When vanadium substituting for indium in indium monophosphide (in its lowest form at each charge) is calculated with r2SCAN, the isotropic principal value of the elastic dipole (positive if it expands the crystal) (charge 0) is -4.6 eV.